## P(Hf) substitutional point defect at the 180° domain wall with (010) wall plane in FE orthorhombic Pca2_1 Hf0.5Zr0.5O2, Pbca-like wall with tetragonal mode reversed and polar layers in registry, layered cation order along c, q = +1, defect at (0, 0, 0) in the nonpolar parent cell, one defect per 53 Å² of wall
LDA on r2SCAN+rVV10 geometries results
remark: not checked against measurements; the defect partly reverses its neighbours; uncorrected for its images' field, which can attract the wall
binding energy between defect and domain wall, E_b > 0 for attraction: -0.037 eV
absolute energy difference between the two domains: 0.000 eV

## gaseous W(C14H25N2)2O2 (C14H25N2 has SMILES CC(=NC1CCCCC1)[N-]C1CCCCC1), from the crystal with space group Pna21, 4 formula units per primitive cell, hypothetical packing copied from the Mo analogue
rev-vdW-DF2 results
μ: 4.95 D
d_avg(W–O): 1.746 Å
d_avg(W–N): 2.208 Å

## ZnO, Ga atom occupying a Zn lattice site next to a vacancy on the O sublattice (GaZn–VO), μ_tot(q = +2) = 1 μB, μ_tot(q = +1) = 0 μB
HISS results
remark: one charge is never the lowest (negative U); the pair isn't bound at some charges; this method missed its lab check
transition level ε(2+/+) measured from the VBM: 1.47 eV
transition level ε(2+/+) measured down from the CBM: 1.99 eV

## gas-phase reaction CH2CCHCHCHCCH → CHCCHCHCHCCH + H
PBE0-D3(BJ) results
ΔH_rxn at 298 K: 332.1 kJ mol⁻¹
reaction entropy ΔS at T = 298 K and p = 1 bar: 114 J/(mol K)

## Co(CO)4* → Co(CO)3* + CO* on N(CH3)2-precovered (2.6 nm⁻²) Co/Si-terminated CoSi(100), slab cell with a surface area of 1.17 nm²
rev-vdW-DF2 results
remark: this method missed its lab check on clean surfaces' barriers; the barrier may be too high, as the path starts above the reactants' lowest state; the saddle is mainly another motion than the bond's breaking; the clean surface's value is doubtful
ΔE_TS relative to the clean surface (gas-phase reference for both): 0.52 eV

## aqueous cleavage of the Si-O bond of Si(OH)3-OC2H5 (a cluster model of deposited SiO2) by HF with H3O⁺, associative route in 1 M pre-associated etchant with 3 extra explicit solvent waters
PBE0-D3(BJ)/SMD//B3LYP-D4 results
remark: this method missed its lab check
activation free energy at 25 °C (largest rise from the reactants or any earlier minimum): 63.5 kJ mol⁻¹
base-10 logarithm of the per-bond Eyring rate in s⁻¹ at 25 °C and a pre-associated etchant concentration of 1 mol L⁻¹: 1.7

## a-Ga-Zn-O (cation ratio Ga:Zn = 5:1), O atom (bonded to 3 Ga; 3.37 Å from the defect) at an O vacancy holding one H (charge +1; as H on metal; the missing O was bonded to 2 Ga and 1 Zn; nearest metals Ga at 1.6 Å, Zn at 2.3 Å, Ga at 2.8 Å, Ga at 2.8 Å and Ga at 3.2 Å)
LAK on r2SCAN geometries results
remark: such values missed their lab check; a learned potential made the glass
nuclear quadrupole coupling constant C_Q of ¹⁷O: 4.08 MHz

## initially clean cubic TaN(100) after adsorption of 15.6 F atoms per nm², reaction 1/2 F2(g) → F(surface), 0.77 nm² slab cell
rev-vdW-DF2//r2SCAN+rVV10 results
remark: not checked against measurements; a rebuilt layer, which a real surface needn't reach; r2SCAN+rVV10's magnetism here may be an artefact; the slab may be too thin; the starting surface has a lower form
mean ΔE_rxn from zero up to this coverage: -4.33 eV
mean ΔE_rxn from 10.4 nm⁻² up to this coverage: -4.16 eV

## gaseous GeF(hmds), name: (bis(trimethylsilyl)amido)fluorogermanium
ωB97M-V//ωB97X-D3(BJ) results
proportion of Ge 4p character in the extra electron's orbital in the optimised anion structure: 87 %
proportion of F 2p character in the extra electron's orbital in the optimised anion structure: 4 %
RMS radius of the excess-electron orbital in the relaxed anion: 2.0 Å

## monoclinic ZrO2 (space group P2_1/c, No. 14), Cl atom occupying an O lattice site next to a Ga atom occupying a Zr lattice site (ClO–GaZr), charge +1, spin 1/2, on the O site with 3 Zr at a mean 2.09 Å, about C1 symmetry, nucleus: Ga with 4 O at 1.89 to 2.07 Å and 1 Cl at 2.34 Å, part of the defect, 2.57 Å from the atom with the most spin
r2SCAN on HSE06 geometries results
remark: this charge is never the stable one
⁶⁹Ga nuclear quadrupole coupling eQV_zz/h: -15.2 MHz
spin density integrated over the atom's Voronoi cell: -0.001 electrons

## gas-phase ligand exchange between Co(CH2CHCH2)(CO)3 and Al(CH3)3 to form Co(CH3)(CO)3 and Al(CH2CHCH2)(CH3)2
r2SCAN-D4//ωB97X-D3(BJ) results
remark: not checked against measurements
heat of reaction ΔH at 298 K: 120.3 kJ mol⁻¹

## wurtzite GaN (space group P63mc), Fe on Ga's site next to interstitial N, charge 0, spin 2, about Cs symmetry, nucleus: Fe with 5 N at 1.77 to 2.06 Å, part of the defect and with the most spin
PBEsol on HSE06 geometries results
spin density integrated over the atom's Voronoi cell: 3.001 electrons

## Mg3CdTe4 (space group P-43m, No. 215), Ag atom occupying a Mg lattice site (AgMg), alloy with an ordered atomic arrangement
r2SCAN+rVV10 results
remark: this charge state isn't settled
Bader charge on Ag for defect charge state q = +1: 0.19 e

## gas-phase protolysis SiH3N(CH3)2 + CH3C(O)OH → SiH2(N(CH3)2)(OC(CH3)(O)) + H2
transition-state theory with Eckart tunneling on ωB97M-V//ωB97X-D3(BJ) results
remark: this method missed its lab check on rates
log₁₀[k_∞(100 °C)/(cm³ molec⁻¹ s⁻¹)]: -26.1
log₁₀[k_∞(200 °C)/(cm³ molec⁻¹ s⁻¹)]: -23.9
log₁₀[k_∞(300 °C)/(cm³ molec⁻¹ s⁻¹)]: -22.5
log₁₀[k_∞(400 °C)/(cm³ molec⁻¹ s⁻¹)]: -21.4

## cubic Y2O3 (space group Ia-3), Co on Y's site, in its lowest form at each charge
HSE06 results
remark: the supercell may bias an open shell's anisotropy; not checked against measurements
hydrostatic strain-induced shift in formation energy for charge state q = 0 at ΔV/V = -1.5%: -177 meV
hydrostatic strain-induced shift in formation energy for charge state q = 0 at ΔV/V = +1.5%: 166 meV
E_f(ε) − E_f(0) for charge state q = 0, biaxial strain ε = -2% in the (001) plane, most favorable orientation: -284 meV
E_f(ε) − E_f(0) for charge state q = 0, biaxial strain ε = +2% in the (001) plane, most favorable orientation: 171 meV
ΔE_form (-1% strain, uniaxial stress ∥ [110], q = 0, most stable orientation): -77 meV
ΔE_form (+1% strain, uniaxial stress ∥ [110], q = 0, most stable orientation): 20 meV

## H-terminated diamond(111), reaction NH2(g) + H* → NH3(g) (abstraction by a radical) at a surface C atom, in-plane supercell area 0.88 nm²
HSE06-D3(BJ)//r2SCAN+rVV10 results
remark: not checked against measurements
energy of adsorption before reaction, with negative values for bound states: -0.15 eV
E(separated products) − E(separated reactants): -0.40 eV
reaction energy from separated reactants to adsorbed products, before desorption: -0.63 eV
energy of desorption of the gaseous product: 0.22 eV